r2SCAN predicts that tetragonal Ni14AlAs (nickel aluminum arsenide) (space group P4/mmm, tetragonal) has a first-neighbor distance r(Ni–Ni) of 2.46 Å, a minimum Ni–Al interatomic distance of 2.49 Å and a minimum Ni–As interatomic distance of 2.49 Å.
r2SCAN gives orthorhombic Li2TaO3 (lithium tantalum oxide) (space group Fddd, orthorhombic) a minimum Ta–O interatomic distance of 1.97 Å and a minimum Li–O interatomic distance of 2.00 Å.
r2SCAN+rVV10 predicts that triclinic Sb17S27 (space group P1, triclinic) has a minimum Sb–S interatomic distance of 2.40 Å.
r2SCAN+U predicts that CaCrF5 (space group P212121) has a minimum Cr–F interatomic distance of 1.86 Å and a minimum Ca–F interatomic distance of 2.17 Å.
r2SCAN gives tetragonal Ba-Ag-In-Ga compound Ba2AgIn4Ga3 (space group P-4m2, tetragonal) a minimum In–Ga interatomic distance of 2.74 Å, a minimum Ag–In interatomic distance of 2.80 Å and a minimum Ba–Ga interatomic distance of 3.63 Å.
r2SCAN predicts that triclinic LiPa9O20 (lithium protactinium oxide) (space group P-1, triclinic) has a minimum Pa–O interatomic distance of 2.25 Å and a minimum Li–O interatomic distance of 2.46 Å.
r2SCAN+rVV10 gives triclinic PdBrCl3 (space group P1, triclinic) a minimum Pd–Cl interatomic distance of 2.27 Å and a first-neighbor distance r(Br–Br) of 2.45 Å.
r2SCAN gives tetragonal Hf-Zr-Pd compound Hf2ZrPd3 (space group P4/mmm, tetragonal) a minimum Hf–Pd interatomic distance of 2.76 Å and a minimum Zr–Pd interatomic distance of 3.02 Å.
r2SCAN predicts that orthorhombic Hf-Ru-Pt-Cu compound HfRuPtCu (space group Pmmm, orthorhombic) has a minimum Hf–Ru interatomic distance of 2.70 Å and a minimum Pt–Cu interatomic distance of 2.70 Å.
r2SCAN predicts that trigonal Pd6S (palladium sulfide) (space group P-31c, trigonal) has a minimum Pd–S interatomic distance of 2.24 Å.
r2SCAN+rVV10 gives monoclinic Ba2ZnGaN (barium zinc gallium nitride) (space group P21/m, monoclinic) a minimum Zn–N interatomic distance of 1.92 Å, a minimum Zn–Ga interatomic distance of 2.59 Å and a minimum Ba–N interatomic distance of 2.70 Å.
r2SCAN gives orthorhombic Sc-Pd-Al compound Sc2Pd5Al (space group Pbam, orthorhombic) a minimum Pd–Al interatomic distance of 2.58 Å and a minimum Sc–Pd interatomic distance of 2.74 Å.
r2SCAN predicts that orthorhombic ordered Zr1.5Ti0.5Sb (space group Immm, orthorhombic) has a minimum Zr–Ti interatomic distance of 2.89 Å, a minimum Ti–Sb interatomic distance of 2.90 Å and a minimum Zr–Sb interatomic distance of 2.95 Å.
r2SCAN gives orthorhombic Ho3Cu4Si4 (holmium copper silicide) (space group Immm, orthorhombic) a first-neighbor distance r(Si–Si) of 2.40 Å, a minimum Cu–Si interatomic distance of 2.43 Å, a minimum Ho–Si interatomic distance of 2.90 Å and a minimum Ho–Cu interatomic distance of 2.92 Å.
r2SCAN+rVV10 predicts that C6H4N10S2Zn (space group C2/c) has a minimum C–H interatomic distance of 1.08 Å, a minimum C–N interatomic distance of 1.18 Å, a first-neighbor distance r(N–N) of 1.24 Å, a minimum C–S interatomic distance of 1.61 Å and a minimum Zn–N interatomic distance of 1.91 Å.
r2SCAN gives hexagonal Y-Co-Al compound YCo2Al9 (space group P6/mmm, hexagonal) a minimum Co–Al interatomic distance of 2.25 Å and a minimum Y–Al interatomic distance of 3.43 Å.
r2SCAN predicts that tetragonal Sc-Cu-Ag compound Sc2CuAg3 (space group P4mm, tetragonal) has a minimum Sc–Ag interatomic distance of 2.76 Å, a minimum Sc–Cu interatomic distance of 2.81 Å, a minimum Cu–Ag interatomic distance of 2.82 Å and a first-neighbor distance r(Ag–Ag) of 2.88 Å.
r2SCAN+rVV10 gives rhombohedral BiSbTeSe2 (space group R3m, rhombohedral) a minimum Bi–Se interatomic distance of 2.87 Å, a minimum Sb–Te interatomic distance of 2.97 Å and a minimum Sb–Se interatomic distance of 3.03 Å.
r2SCAN predicts that Y6Ru5Cu (space group Immm) has a minimum Y–Ru interatomic distance of 2.91 Å and a minimum Y–Cu interatomic distance of 2.97 Å.
r2SCAN gives CaRh2Ga5 (space group Immm) a minimum Rh–Ga interatomic distance of 2.40 Å and a minimum Ca–Ga interatomic distance of 3.24 Å.
r2SCAN predicts that tetragonal Rh-In-Al compound Rh3InAl2 (space group P4/mmm, tetragonal) has a minimum Rh–Al interatomic distance of 2.55 Å and a minimum Rh–In interatomic distance of 2.82 Å.
r2SCAN predicts that Y3Ni2Rh4 (space group P-1) has a minimum Ni–Rh interatomic distance of 2.54 Å, a first-neighbor distance r(Ni–Ni) of 2.55 Å and a minimum Y–Rh interatomic distance of 2.94 Å.
r2SCAN predicts that La2Zn7Ge (space group P-4m2) has a first-neighbor distance r(Zn–Zn) of 2.47 Å, a minimum Zn–Ge interatomic distance of 2.57 Å and a minimum La–Zn interatomic distance of 3.28 Å.
r2SCAN gives tetragonal Hf2TiN3 (hafnium titanium nitride) (space group I4/mmm, tetragonal) a minimum Hf–N interatomic distance of 2.13 Å and a minimum Ti–N interatomic distance of 2.22 Å.
r2SCAN gives tetragonal Ba-Ag-Au-Sn compound Ba2AgAu4Sn3 (space group P-4m2, tetragonal) a minimum Au–Sn interatomic distance of 2.73 Å, a minimum Ag–Au interatomic distance of 2.79 Å and a minimum Ba–Ag interatomic distance of 3.66 Å.
r2SCAN predicts that monoclinic CuHg2TeO6 (space group C2/m, monoclinic) has a minimum Te–O interatomic distance of 1.91 Å, a minimum Cu–O interatomic distance of 1.96 Å and a minimum Hg–O interatomic distance of 2.15 Å.
r2SCAN predicts that Ca2AcNbO6 (space group Pc) has a minimum Nb–O interatomic distance of 1.98 Å, a minimum Ca–O interatomic distance of 2.27 Å and a minimum Ac–O interatomic distance of 2.46 Å.
r2SCAN predicts that Sr2RhPd3Sn4 (space group P-4m2) has a minimum Pd–Sn interatomic distance of 2.65 Å, a minimum Rh–Sn interatomic distance of 2.65 Å and a minimum Sr–Pd interatomic distance of 3.48 Å.
r2SCAN predicts that tetragonal ZrCoAs2 (zirconium cobalt arsenide) (space group P4/nmm, tetragonal) has a minimum Co–As interatomic distance of 2.34 Å, a first-neighbor distance r(As–As) of 2.71 Å and a minimum Zr–As interatomic distance of 2.87 Å.
r2SCAN gives triclinic KGeH2F8 (space group P-1, triclinic) a minimum H–F interatomic distance of 0.95 Å, a minimum Ge–F interatomic distance of 1.76 Å and a minimum K–F interatomic distance of 2.75 Å.
r2SCAN gives Ba8Ag2Ga (space group C2/m) a minimum Ba–Ag interatomic distance of 3.33 Å and a minimum Ba–Ga interatomic distance of 3.51 Å.
r2SCAN gives orthorhombic Cr-Ru-Al compound CrRu3Al2 (space group Cmmm, orthorhombic) a minimum Cr–Ru interatomic distance of 2.55 Å and a minimum Ru–Al interatomic distance of 2.57 Å.